First-principles data

alpha-quartz SiO₂ (No. 154), B_Si-P_Si pair, charge +1, spin 1/2, about C1 symmetry, nucleus: O with 1 B at 1.47 Å and 1 Si at 1.67 Å, with the most spin
functional: DD-PBE0 on HSE06 geometries
¹⁷O hyperfine coupling (Axx + Ayy + Azz)/3: -57.9 MHz
oxygen-17 anisotropic hyperfine constant b, defined by A∥ = a + 2b: -87.3 MHz
¹⁷O NQCC: 9.50 MHz
Voronoi spin population of the atom: 0.527 electrons